Computed values

formula, case, theory, remark, Bader charge of Ru (ground state) [e], "Bader charge of Ru (with the core hole, counting its charge) [e]", adsorbate's gain of Bader electrons with the core hole (which overstates the charge transfer)
adsorbate-free Ru(0001), "Ru atom (bonded to 8 C, and to 3 Ru of the surface) of intact adsorbed (benzene)(1,3-cyclohexadiene)ruthenium, coverage 0.99 × 10¹⁴ cm⁻²", r2SCAN on r2SCAN+rVV10 geometries, "partly dissociated, with a bond stretched by over 18%; at best metastable, as a reacted form is lower", 0.52, 0.17, 1.02